DFT results

At the DFT (PBEsol) level, the band of the rock of SiH2 bonded to two Si (mixed with the rock of GeH2 bonded to two Si; one mode per cell) at the reacting site before the step H* + H* → H2(g) (with both atoms from the first of two neighbouring top atoms that aren't dimerised (SiH-H and GeH-H); each site atom also has an outer H) on Si(001)-(2×1):H surface (lateral cell size 2.4 nm²) (remark: not checked against measurements; less sure, as it couples to atoms that were held) shows an IR intensity per cell from the dynamic dipole normal to the surface of 0.0 km/mol.